First-principles data

Crystal & Space group & observed & Method & Result \\
\hline
triclinic Mo₆NiTe₈ & P1 & - & r2SCAN+rVV10 & calculated density 7.62 g/cm^3; decomposition energy (negative if stable) -4 meV per atom; cohesive energy 4.34 eV/atom; density of states at the Fermi energy 0.24 per eV per atom \\
tetragonal BaSrTi₂O₆ (BST 50/50) & P4/mmm & - & r2SCAN+rVV10 & calculated density 5.66 g/cm^3; decomposition energy (negative if stable) 4 meV per atom; cohesive energy 6.61 eV/atom \\
cubic CuSc₃O & Pm3̄m & - & r2SCAN+rVV10 & calculated density 4.45 g/cm^3; decomposition energy (negative if stable) 107 meV per atom; cohesive energy 5.32 eV/atom; density of states at the Fermi energy 0.74 per eV per atom \\
Ti2Si & I4/mcm & - & r2SCAN & calculated density 4.44 g/cm^3; decomposition energy (negative if stable) -1 meV per atom; cohesive energy 5.39 eV/atom; density of states at the Fermi energy 0.43 per eV per atom \\
monoclinic AlGa₂AsTe₂Se & Cm & - & r2SCAN+rVV10 & calculated density 5.02 g/cm^3; cohesive energy 3.47 eV/atom \\
cubic Y₄As₃ & I4̄3d & - & revTPSS & calculated density 5.94 g/cm^3; density of states at the Fermi energy 0.96 per eV per atom \\
rhombohedral ScIn₈As₇F₄₈ & R3̄ & - & r2SCAN & calculated density 4.19 g/cm^3; decomposition energy (negative if stable) 309 meV per atom; cohesive energy 3.66 eV/atom \\
rhombohedral BiRbSe₂ & R3̄m & - & r2SCAN+rVV10 & calculated density 5.94 g/cm^3; decomposition energy (negative if stable) -43 meV per atom; cohesive energy 3.11 eV/atom \\
Sc2ZrAg2Cd & P4/mmm & - & r2SCAN & calculated density 6.82 g/cm^3; decomposition energy (negative if stable) 63 meV per atom; cohesive energy 3.62 eV/atom; density of states at the Fermi energy 0.66 per eV per atom \\
cubic RhNiHf₄ & F4̄3m & - & r2SCAN & calculated density 13.12 g/cm^3; decomposition energy (negative if stable) -2 meV per atom; cohesive energy 6.46 eV/atom; density of states at the Fermi energy 0.99 per eV per atom \\
delta-lithium aluminium oxide & - & density = 3.51 g/cm³ (δ) & r2SCAN & calculated density 3.53 g/cm^3; decomposition energy (negative if stable) 35 meV per atom; cohesive energy 5.65 eV/atom \\
cubic Ir₂TaMg & Fm3̄m & - & r2SCAN & calculated density 15.79 g/cm^3; decomposition energy (negative if stable) 67 meV per atom; cohesive energy 6.57 eV/atom; density of states at the Fermi energy 0.44 per eV per atom \\
orthorhombic perovskite scandium orthoaluminate & - & density = 4.28 g/cm³ (perovskite) & r2SCAN & calculated density 4.29 g/cm^3; decomposition energy (negative if stable) 15 meV per atom; cohesive energy 6.80 eV/atom \\
triclinic GaCu₁₆Sr₇O₂₄ & P1 & - & r2SCAN+U & calculated density 5.55 g/cm^3 \\
monoclinic Nb₂TaTe₆ & C2/m & - & r2SCAN+D4 & calculated density 7.76 g/cm^3; decomposition energy (negative if stable) 10 meV per atom; density of states at the Fermi energy 0.36 per eV per atom \\
ThSc2Mg & Fm-3m & - & r2SCAN & calculated density 5.48 g/cm^3; decomposition energy (negative if stable) 175 meV per atom; cohesive energy 3.77 eV/atom; density of states at the Fermi energy 1.66 per eV per atom \\